CsSrInI6 [P312] was studied in PET-OMAD-S (machine-learned potential), where its V/N equals 51.2 A^3/atom.